{"formula": "(111) BaF₂ surface", "case": "reaction Ba(py)* + pyridine(g) → Ba(py)2* (py = pyridine) at a top Ba atom (originally bonded to 7 F), 1.48 nm² cell", "xc": "rev-vdW-DF2//r2SCAN+rVV10", "remark": "not checked against measurements; a state may be metastable", "reaction energy of the ligand's uptake [eV]": -0.41}
{"formula": "amorphous Ga-Zn mixed oxide with a molar Ga-to-Zn ratio of 5:1", "case": "O atom (neighbours Ga at 1.82 Å (which has 4 O), Ga at 1.87 Å (4 O), Ga at 2.06 Å (5 O)), defect-free, quenched sample 3, 1 eV broadening, energy scale calibrated to ZnO's measured peak", "xc": "r2SCAN with half a core hole", "remark": "not checked against measurements; a learned potential made the glass", "O K-edge absorption intensity at the top of peak 1 of 3 (as a cross section) [Mb]": 1.00, "peak absorption cross section at the oxygen K edge (2nd peak out of 3) [Mb]": 1.17, "σ_abs at the 3rd of 3 O K-edge peaks [Mb]": 0.76}
{"formula": "(2×1)-reconstructed Si(100) surface with one Si–OH and one Si–H per dimer, all Si–OH on the same side of the row", "case": "C atom (in a molecule with no bond to the surface; bonded to N and 2 C; C-N 1.37 Å, C-C 1.40 to 1.41 Å) of intact adsorbed benzotriazole, coverage 0.85 per nm²", "xc": "r2SCAN on r2SCAN+rVV10 geometries", "remark": "the surface is metastable, as it has a lower form", "ground-state QTAIM charge of C [e]": 0.58, "C Bader charge (core-hole state, incl. hole charge) [e]": -0.82, "number of electrons gained by the adsorbate on core-hole formation from Bader analysis, which overestimates the charge transfer": 0.09}
{"formula": "A-type lanthanum oxide", "case": "nickel dopant on a lanthanum site, charge -2, spin 1/2, about C1 symmetry, nucleus: La with 7 O at 2.33 to 2.98 Å, 3.51 Å from the atom with the most spin, mean of 2 alike", "xc": "DFT-HSE06", "remark": "hardly checked against measurements for such a metal; the isotropic part lacks core polarization", "lanthanum-139 principal hyperfine constant closest to zero [MHz]": -5.44, "¹³⁹La A-tensor principal component (intermediate in magnitude) [MHz]": -6.87, "largest-magnitude principal value of the ¹³⁹La hyperfine tensor [MHz]": -7.11}
{"formula": "alpha-quartz silica", "case": "complex of an oxygen vacancy and a germanium dopant on a silicon site, net spin 0 μB at charge 0 and 1 μB at charge -1", "xc": "DD-r2SCAN", "remark": "the same atoms are lower as another defect; such values missed their lab check", "Franck–Condon energy EFC in final charge state 0, from the ground-state geometry of initial charge state -1 [eV]": 2.14, "mean number of phonons emitted (Huang–Rhys factor) on relaxing in charge state 0 from the charge -1 geometry": 88, "effective vibrational energy ħΩ of the charge 0 state along the 0/-1 configuration coordinate [meV]": 21, "effective vibrational energy ħΩ of the charge -1 state along the 0/-1 configuration coordinate [meV]": 23, "spectral width of the emission at T = 0 K (h⁺ capture, initial q = -1) [eV]": 0.64}
{"formula": "layered hexagonal (held flat) AlN with Li on 2.08% of the cation sites and Hf on 4.17% of the cation sites", "case": "stress-free, one quasi-random Al45Hf2LiN48 cell", "xc": "DFT-r2SCAN", "remark": "not checked against measurements", "relative energy with respect to the wurtzite phase [meV per formula unit]": 185.8}
{"formula": "non-crystalline In–Ga–Zn oxide with [In]:[Ga]:[Zn] = 2:1:3", "case": "O atom (neighbours Ga at 1.90 Å (which has 4 O), Zn at 2.04 Å (4 O), Zn at 2.19 Å (4 O), In at 2.21 Å (5 O); 2.19 Å from the defect) at an O vacancy (charge 0; the missing O was bonded to 3 In and 1 Zn; nearest metals In at 2.2 Å, In at 2.3 Å, Zn at 2.4 Å, Zn at 3.2 Å and Zn at 3.2 Å)", "xc": "DFT-r2SCAN", "remark": "not checked against measurements; a learned potential made the glass; it may ionize in a larger cell; includes a lasting rearrangement of the glass; with the core hole its sign may differ", "initial-state O 1s core-level shift (CLS) from the mean O binding energy in the defect-free film [eV]": 0.71, "initial-state chemical shift of the O 1s XPS binding energy from the same atom's defect-free value [eV]": 0.90}
{"formula": "nickel monosilicide (NiSi)", "sg": "Pnma", "case": "niobium diffusing interstitially, axes b < a < c", "xc": "PBEsol on r2SCAN geometries", "remark": "not checked against measurements; the whole cell distorts, so it may depend on the cell's size", "activation energy for migration in the [010] direction [eV]": 2.42, "barrier to migration parallel to the (001) plane [eV]": 2.75, "migration barrier in all three dimensions [eV]": 2.75, "transition-state solution energy of Nb, highest saddle, vs. elemental bulk Nb [eV]": 4.97, "interstitial migration energy Em along a path that never takes a substitutional site [eV]": 1.33}